Simulation summary

According to ωB97M-V//r2SCAN+rVV10 with a CCSD(T) cluster correction, the etch step (*Si)2(*SiCl)SiCl + HCl(g) → (*Si)(*SiCl)SiCl2 + *SiH (HCl breaking the Si-Si back bond) on Si(100)-(2×1), with one Cl on each dimer atom (1.18 nm² cell) (remark: r2SCAN+rVV10 missed its lab check on barriers) has an E_a from the adsorbed state of 1.90 eV, a transition-state energy vs. reactants at infinite separation of 1.74 eV, an activation energy of the reverse reaction of 1.59 eV and an overall barrier (largest rise from any state to a later one) of 1.90 eV.

According to RPBE//r2SCAN+rVV10, the reaction O-AlCl2* + OH → O-AlCl(OH)* + Cl (ligand's substitution by a radical; following O-H* + AlCl3 → O-AlCl2* + HCl; the grafted Al is bonded to one O and one OH of the surface) on α-cristobalite SiO2(101) slab with 4.9 single Si–OH groups per square nanometer of surface (cell area 1.63 nm²) (remark: not checked against measurements; an electron probably moves on adsorption; the surface has already gained unpaired spins) has an activation energy E_a measured from the adsorbed state of 0.36 eV and an effective barrier with desorption included (largest climb from any state to a later one along the reaction path) of 0.36 eV.

At the r2SCAN+rVV10 level, the etch step (*N)SiF3 + CHF3(g) → *N(CHF2) + SiF4(g) (CHF3 breaking the last Si-N back bond; once the site has reacted with 2 HF) on (0001) face of beta-Si3N4 bearing 6.0 fluorine atoms and 6.0 NH per square nanometer (1.50 nm² supercell) (remark: this method missed its lab check on barriers; a lower path may exist) shows an E_a from the adsorbed state of 3.23 eV, a transition-state energy vs. reactants at infinite separation of 2.84 eV, a reverse activation barrier relative to the adsorbed products of 3.60 eV and an overall activation energy with desorption included, taken as the largest climb from any state to a later one of 3.23 eV.

According to r2SCAN+rVV10, the reaction MoOF4 → MoOF4* (between the inhibitors) at a full inhibitor layer of butanethiol (bound by BuSH → C4H9S* + ½ H2; 5.9 per nm²), less one molecule per cell, on bare Mo(110) surface (surface cell area 1.54 nm²) (remark: not checked against measurements; the adsorbed precursor is ionized, so this holds only at about one per cell; the inhibitors move aside, over an unknown barrier; the top may be a constrained point on the way into the layer) has an activation barrier relative to the adsorbed state of 0.31 eV.

According to r2SCAN+rVV10, the reaction H* + H* → H2(g) (recombinative desorption) at facing atoms of two dimer rows (Si-H and Ge-H) on H-covered Si(001)-2×1 (2.36 nm² cell) (remark: this method missed its lab check on barriers; the path was followed in a higher electronic state) has a forward activation energy of 2.34 eV and an E_a,rev (from adsorbed products) of 0.31 eV.

At the r2SCAN+rVV10 level, the reaction SiHMe3 → SiMe3* + H* (dissociative adsorption) on bare Ir(111) surface (1.02 nm² supercell) (remark: this method missed its lab check on barriers; no saddle was found) shows an activation energy from the start of the reaction path of 0.00 eV.

At the RPBE//r2SCAN+rVV10 level, the reaction PH3(g) → PH2* + H* (dissociative adsorption) at the two atoms of one dimer (bare Ge and bare Ge) on otherwise H-terminated Ge(001)-(2×1) (2.56 nm² supercell) (remark: r2SCAN+rVV10 missed its lab check on barriers) shows an E_a from the adsorbed state of 0.82 eV, a saddle-point energy relative to the separated reactants of 0.40 eV and an activation energy of the reverse reaction of 1.42 eV.

According to ωB97M-V//r2SCAN+rVV10 with a CCSD(T) cluster correction, the reaction GeH4(g) + Cl* → H* + GeH3Cl(g) (exchange with a surface group; the two bonds swap partners) at a surface Si atom on Cl-covered Si(001)-2×1, with one C atom just under the site (2.36 nm² cell) (remark: not checked against measurements) has an E_a from the adsorbed state of 1.71 eV, a saddle-point energy relative to the separated reactants of 1.55 eV, an E_a,rev (from adsorbed products) of 1.59 eV and an overall reaction barrier, maximum energy rise from any state to a subsequent state, including product desorption of 1.71 eV.